Fd-3m zinc thioaluminate (110)/Fm-3m hafnium oxide (110) junction by r2SCAN+rVV10 with HSE06 band edges => valence band step from HfO2 to ZnAl2S4 1.26 eV, conduction band step from HfO2 to ZnAl2S4 -0.76 eV
a-Y0.8Ti0.2O1.6/gallium nitride by r2SCAN with hybrid band edges (remark: a learned potential made the glass; this method failed a lab check: barrier for electrons) => electron barrier height 1.189 eV
titanium (0001) bonded to Ti-terminated Ti2AlN (0001) by r2SCAN+rVV10 (remark: this method failed its lab check) => work of interfacial separation per unit area 4.61 J/m², work of adhesion (limited to the metal's work of cohesion) 4.61 J/m², wetting angle θ 24 °
R-3m Ti5Al2C3 (0001) contact on P4_2/mnm titanium dioxide (101) by r2SCAN+rVV10 with HSE06 band edges (remark: this method failed a lab check: a barrier's change between two metals on one substrate) => n-type SBH 0.42 eV, p-type SBH 2.95 eV
Fm-3m lutetium monosulfide (100) grown on Fm-3m terbium arsenide (100) by r2SCAN+rVV10 => interface separation energy 0.92 J/m², shortest interatomic distance across the interface 2.80 angstrom, contact potential difference -1.49 eV
substitutional N on the Si site at the C49-TiSi2(021)/Si(110) interface, 1.19×10¹⁴ per cm² by DFT-r2SCAN (remark: another sort of site lies lower; a lone dopant may differ; an idealized interface; this method failed its lab check) => ΦBn 0.26 eV, hole barrier height 0.52 eV
Td-WTe2/1L-MoTe2 by r2SCAN+rVV10 => rigid work of separation 0.298 J/m², sheet-to-surface distance 3.489 angstrom, contact work function 4.700 eV, vacuum level change (sheet-covered minus bare surface) 0.019 eV
P2_1/m Ir4Si5 (001) grown on Fd-3m germanium (111) by r2SCAN+rVV10 (remark: this method failed a lab check: work of separation) => interface separation energy 2.40 J/m²
Pm-3m trinickel silicide (110) grown on P6_3/m silicon nitride (10-10) by r2SCAN+rVV10 (remark: this method failed a lab check: work of separation) => interface separation energy 3.09 J/m²
Fm-3m LaMg3 (100) grown on P6_3/mmc terbium (10-10) by r2SCAN+rVV10 => interface separation energy 1.83 J/m², shortest interatomic distance across the interface 3.18 angstrom, contact potential difference -0.06 eV
CoSi2(110) contact to Si(110) with gallium substituted for silicon at the interface, 0.8×10¹⁴ per cm² by DFT-r2SCAN (remark: the contact is strongly strained; the reference site may not be converged; an idealized interface; this method failed its lab check) => dopant segregation energy (interface minus Si bulk) -0.65 eV, energy to transfer the dopant from the CoSi2 interior to the interface -0.61 eV
P6_3/m Nb3S4 (10-10) grown on Cmcm niobium monoboride (010) by r2SCAN+rVV10 => interface separation energy 3.10 J/m², shortest interatomic distance across the interface 2.38 angstrom, contact potential difference 1.06 eV